Calculated properties

1. BAsO4 (100) grown on SiC (100) (F-43m): r2SCAN+rVV10 with HSE06 band edges band offset VBM(BAsO4) − VBM(SiC) -3.82 eV, band offset CBM(BAsO4) − CBM(SiC) 0.71 eV
2. I-42m Cu2CdSnS4(001) on Pnma BaI2(100): r2SCAN+rVV10 interfacial work of separation 0.28 J m-2, shortest film–substrate distance 2.87 angstrom, potential step due to the interface dipole 0.33 eV
3. TiN (001) on LaScO3 (010) (orthorhombic perovskite type): r2SCAN+rVV10 interface spacing 2.15 angstrom
4. AlAs (110) grown on SrHfO3 (001): r2SCAN+rVV10 with HSE06 band edges band offset VBM(AlAs) − VBM(SrHfO3) 3.42 eV, band offset CBM(AlAs) − CBM(SrHfO3) -0.34 eV
5. Hf2Ni/3C-SiC (001): r2SCAN with HSE06 band edges (remark: this method failed its lab check) E_c − E_F at the interface 0.50 eV, E_F − E_v at the interface 1.72 eV
6. fcc Co (111) on a tetragonal PbTiO3 (100) substrate: r2SCAN+rVV10 shortest film–substrate distance 2.01 angstrom, potential step due to the interface dipole 1.11 eV
7. In0.125Al0.5Ga0.375As0.5625P0.4375/In0.125Al0.6875Ga0.1875As0.3125P0.6875 heterostructure on GaAs(001): HSE06 + SOC band offset CBM(In0.125Al0.6875Ga0.1875As0.3125P0.6875) − CBM(In0.125Al0.5Ga0.375As0.5625P0.4375) -0.219 eV, band offset VBM(In0.125Al0.5Ga0.375As0.5625P0.4375) − VBM(In0.125Al0.6875Ga0.1875As0.3125P0.6875) 0.175 eV, calculated bandgap of In0.125Al0.5Ga0.375As0.5625P0.4375 1.981 eV, calculated bandgap of In0.125Al0.6875Ga0.1875As0.3125P0.6875 1.936 eV
8. AlGaN (75% Al)/AlGaN (93.75% Al) heterostructure on Al0.9375Ga0.0625N(0001): HSE06 + SOC band offset CBM(Al0.9375Ga0.0625N) − CBM(Al0.75Ga0.25N) 0.317 eV, calculated bandgap of Al0.75Ga0.25N 5.013 eV, calculated bandgap of Al0.9375Ga0.0625N 5.440 eV
9. I4/mmm SrO2(001) on Pm-3m Ca3SnO(100): r2SCAN+rVV10 interfacial work of separation 0.69 J m-2, shortest film–substrate distance 2.28 angstrom, potential step due to the interface dipole -0.11 eV
10. Ti3C2Cl2/1L-h-BN contact: r2SCAN+rVV10 unrelaxed W_sep 0.274 J m-2, interface distance d 3.318 angstrom, WF of the contact 4.536 eV, VL shift on addition of the two-dimensional layer -0.046 eV
11. substitutional Pt on the Er site at the Er3Si5(0001)/Si(111) interface, 1.3 x 10^14 cm^-2: r2SCAN meta-GGA (remark: another sort of site lies lower; an idealized interface; this method failed its lab check) ΔE vs. main interface site (Si site, Si interior) 0.45 eV, energy on the Er site in the first atomic layer of Er3Si5 relative to the main interface site 0.00 eV, interfacial interstitial energy relative to the main interface site -2.19 eV, substitutional impurity energy on the silicon site in the bulk region of Er3Si5, referenced to the principal interface site -2.03 eV, substitutional impurity energy on the erbium site in the bulk region of Er3Si5, referenced to the principal interface site -0.12 eV
12. InGaAs (56.25% In)/InAsP (75% P) heterostructure on InP(001): HSE06 + SOC band offset CBM(InAs0.25P0.75) − CBM(In0.5625Ga0.4375As) 0.211 eV, band offset VBM(In0.5625Ga0.4375As) − VBM(InAs0.25P0.75) 0.281 eV, calculated bandgap of In0.5625Ga0.4375As 0.601 eV, calculated bandgap of InAs0.25P0.75 1.094 eV
13. Zr2Si on Si(111), with segregated Zn: r2SCAN meta-GGA specific interface energy γ_i 0.78 J m-2
14. amorphous Ba0.7Nb0.3O1.45 on 4H-SiC: r2SCAN with hybrid band edges (remark: a learned potential made the glass; this method failed a lab check: barrier for electrons) conduction band offset (CBO, Ba0.7Nb0.3O1.45 relative to 4H-SiC) -0.025 eV
15. ErMg (100) on a SrMoO4 (001) substrate: r2SCAN+rVV10 (remark: this method failed a lab check: work of separation) interfacial work of separation 2.02 J m-2
16. ZrN (100) on a Cs2PtC2 (11-20) substrate: r2SCAN+rVV10 (remark: this method failed a lab check: work of separation) interfacial work of separation 0.70 J m-2
17. Pnma PtSi(100) on Fm-3m SrO(100): r2SCAN+rVV10 with HSE06 band edges (remark: this method failed a lab check: a barrier's change between two metals on one substrate) E_c − E_F at the interface 0.92 eV, E_F − E_v at the interface 3.85 eV
18. Ru2Si/Si (111), with interfacial Zr: r2SCAN meta-GGA specific interface energy γ_i -0.33 J m-2
19. AgInSe2 (103) grown on AgGaSe2 (103): r2SCAN+rVV10 with HSE06 band edges (remark: not checked against measurements) band offset VBM(AgInSe2) − VBM(AgGaSe2) 0.00 eV, band offset CBM(AgInSe2) − CBM(AgGaSe2) -0.50 eV
20. P63/mmc Hf(0001) on Fd-3m Si(100): r2SCAN+rVV10 with HSE06 band edges (remark: this method failed a lab check: a barrier's change between two metals on one substrate) E_c − E_F at the interface 0.54 eV, E_F − E_v at the interface 0.57 eV; vs experiment: Hf on Si: Schottky barrier for electrons 0.58 eV (300 K), Schottky barrier for holes 0.63 eV (p-type)
21. Mo0.25W0.75Se2/PtTeSe van der Waals heterostructure: HSE06 with r2SCAN's spin-orbit shift calculated bandgap of PtTeSe 1.131 eV, calculated bandgap of Mo0.25W0.75Se2 1.741 eV
22. P63/mmc Hf2S(0001) on Ia-3 Dy2O3(110): r2SCAN+rVV10 (remark: this method failed a lab check: work of separation) interfacial work of separation 1.78 J m-2
23. I4/m Nb5Te4(100) on Im-3m Cr(110): r2SCAN+rVV10 interfacial work of separation 1.21 J m-2, shortest film–substrate distance 2.60 angstrom, ΔΦ (Nb5Te4 relative to Cr) -0.70 eV
24. GdB6/3C-SiC (001): r2SCAN meta-GGA specific interface energy γ_i 2.08 J m-2
25. Mn substituting for Al or Ga at the Al0.25Ga0.75N/GaN(0001) interface, 2.85 x 10^14 cm^-2: r2SCAN meta-GGA segregation energy E_seg from the GaN interior -0.01 eV, segregation energy E_seg from the Al0.25Ga0.75N interior -0.02 eV, dopant energy in bulk Al0.25Ga0.75N relative to bulk GaN 0.01 eV, shift in band alignment of Al0.25Ga0.75N with respect to GaN 0.12 eV
26. GeAsSe (001) on a Cu2ZnGeS4 (001) substrate: r2SCAN+rVV10 interfacial work of separation 0.54 J m-2, shortest film–substrate distance 2.48 angstrom, potential step due to the interface dipole -0.42 eV
27. a-Dy0.6Ba0.4O1.3/4H-SiC interface: r2SCAN with hybrid band edges (remark: a learned potential made the glass; this method failed a lab check: barrier for electrons; 4f levels left out) conduction band offset (CBO, Dy0.6Ba0.4O1.3 relative to 4H-SiC) -0.066 eV
28. NbPd3/ZnO (10-10): r2SCAN with HSE06 band edges (remark: this method failed its lab check) E_c − E_F at the interface -0.13 eV, E_F − E_v at the interface 2.63 eV
29. AlGaAs2 (100) [zincblende (110)] grown on CrN (100): r2SCAN+rVV10 with HSE06 band edges band offset VBM(AlGaAs2) − VBM(CrN) 0.59 eV, band offset CBM(AlGaAs2) − CBM(CrN) 0.73 eV
30. Cu2WS4 (001) grown on AlSb (100): r2SCAN+rVV10 with HSE06 band edges band offset VBM(Cu2WS4) − VBM(AlSb) -1.78 eV, band offset CBM(Cu2WS4) − CBM(AlSb) -1.03 eV
31. amorphous Al0.5Ta0.5O1.45N0.36 on GaN: dielectric-dependent PBE0 (remark: a learned potential made the glass) calculated dielectric film band gap (E_g) 4.769 eV
32. LuS (100) on a GeAsSe (001) substrate: r2SCAN+rVV10 shortest film–substrate distance 2.87 angstrom, potential step due to the interface dipole -1.68 eV